Computed values

magnesium yttrium scandium phosphide MgY2ScP (P4/mmm, No. 123) | HISS (remark: without LO-TO splitting) | top optical phonon 464 cm⁻¹
ordered Cd0.75Hg0.25Te (R3m, No. 160) | HSE06 | volume 35.3 Å³ per atom